First-principles data

Within PBE, ordered PbS0.5Se0.5 in P-4m2, tetragonal is found to have a formation energy from the elements of -0.43 eV atom⁻¹. Within SevenNet-l3i5 (machine-learned potential), the yttrium scandium gallium nitride Y2Sc2GaN5 in R3m, rhombohedral is found to have a formation energy from the elements of -1.42 eV atom⁻¹. tungsten trisulfide (WS3) in P4/ncc, tetragonal was studied in PBEsol, where its formation energy from the elements equals -0.35 eV atom⁻¹. Within PBE, the sodium silver scandium fluoride Na2AgScF6 in Fm-3m, cubic (remark: doubtful: it includes the strain energy of another functional's geometry) is found to have a formation energy from the elements of -2.73 eV atom⁻¹. Within LDA, the titanium gallium tin germanide Ti2Ga2SnGe in P4mm, tetragonal (remark: doubtful: it includes the strain energy of another functional's geometry) is found to have a formation energy from the elements of -0.36 eV atom⁻¹. Within PBE, the hafnium zirconium tin sulfide HfZr2SnS8 in C2/m, monoclinic is found to have a formation energy from the elements of -1.21 eV atom⁻¹. Ta3Si5C8 in P-4, tetragonal was studied in r2SCAN, where its formation energy from the elements equals 0.02 eV atom⁻¹. Within PBE, Y2AlP3 in P-6m2 (remark: doubtful: it includes the strain energy of another functional's geometry) is found to have a formation energy from the elements of -1.01 eV atom⁻¹.